Computed values

free-standing (112) slab of tetragonal (P42/nmc) ZrO2 with 8 cation layers, Miller indices referred to a 3.6 × 3.6 × 5.2 Å cell, NH substituted for O, 1 per 37 Å² surface cell on each side / one-shot HSE06 on r2SCAN+rVV10 orbitals and geometries (remark: not checked against measurements; it may have no barrier to the lower form; sensitive to the arrangement of H; only metastable; the k-mesh can miss a band edge) / energy from the valence band maximum to the vacuum level (average of both surfaces) 6.20 eV / E_vac − E_CBM averaged over both faces 1.88 eV / theoretical band gap (counting any surface states) 4.32 eV